Calculated properties

Calculations on TlRh2Zr2Li2Sb (P-4m2) with r2SCAN yield a mean atomic volume of 16.9 Å3/atom.
Calculations on a (0001) slab of BiInS2 (bismuth indium sulfide) (R-3m) with r²SCAN+rVV10 yield an ionization potential (IP) of 4.64 eV.
With r2SCAN, we obtain for Cs2HgPdF6 (cesium mercury palladium fluoride) (Fm-3m) an αV/3 at room temperature (r2SCAN, full QHA) of 16.0 ×10⁻⁶ K⁻¹, a degree of cancellation of the positive thermal expansivity contribution by negative-γ phonon modes at room temperature (r2SCAN meta-GGA) of 0.00 % and a (∂P/∂T)_V (high-T limit, r2SCAN) of 2.98 MPa/K.
Calculations on intermetallic ScFeCo2 (Fm-3m) with phonons alone in PBEsol, with the spins held in order, at 300 K yield a ρph(300 K) of 11.97 μΩ cm and an electron MFP for e-ph scattering ℓe-ph(300 K) of 11.9 nm.
With r2SCAN, we obtain for intermetallic Ra2Pd2Au (Cmcm) a shear modulus of elasticity of 16 GPa and a tensile modulus of 44 GPa.
With PBEsol, we obtain for a (10-12) slab of ScW2C3 (scandium tungsten carbide) (P63/mmc) a WF of 4.73 eV.
Calculations on CsGaSnS4 (P2/c) with r²SCAN+rVV10 with independent particles and HSE06's gap, where absorption reaches 1 per μm (remark: by direct transitions alone, 0.37 eV above the indirect gap) yield an E(α = 1 μm⁻¹) of 2.79 eV.
With r2SCAN, we obtain for ordered Hf0.5Ti0.5O2 (P2/c) (remark: without LO-TO splitting) a highest-frequency Γ mode without LO–TO splitting of 802 cm⁻¹.